Si substituting for As (site 3 of 3) in In6AlPAs6 (Imm2) (1 in 12) was studied in r2SCAN, where its lattice parameter a equals 4.251 Å, its b-axis length equals 29.92 Å, its unit-cell parameter c equals 5.971 Å, its average bond length at the dopant site (4 nearest neighbors) equals 2.565 Å and its relative change in volume per atom equals -0.208 %.

As substituting for S (site 4 of 4) in Y2MnS4 (Cmc21) (1 in 16) was studied in r2SCAN (remark: not the ground state), where its lattice parameter a equals 3.799 Å, its b-axis length equals 12.36 Å, its unit-cell parameter c equals 12.89 Å, its average bond length at the dopant site (4 nearest neighbors) equals 2.739 Å and its relative change in volume per atom equals 0.220 %.

Ba4SrIn6 (P-6m2) was studied in r2SCAN, where its lattice parameter a equals 6.350 Å and its unit-cell parameter c equals 11.38 Å.

Measurements on Fe2B (I4/mcm) find a = 5.11 Å (body-centered tetragonal). Within PBEsol, tetragonal Fe2B (I4/mcm) is found to have a lattice parameter a of 5.008 Å and a unit-cell parameter c of 4.179 Å.